We ran CCSD(T)//ωB97X-D3(BJ) on the gas-phase dissociative ionization e⁻ + SbMe2(NEtMe) → SbMe2⁺ + NEtMe + 2 e⁻ (remark: not checked against measurements) and found that its thermochemical threshold E_th(0 K) is 9.77 eV.
We ran B2GP-PLYP-D3(BJ)//ωB97X-D3(BJ) on the gas-phase dissociative electron attachment e⁻ + Co(NH2)(iPr-amd) → Co(iPr-amd)⁻ + NH2 (iPr-amd: N,N'-diisopropylacetamidinato) (remark: not checked against measurements; a ground state's spin is unsure) and found that its thermochemical threshold E_th(0 K) is 3.38 eV.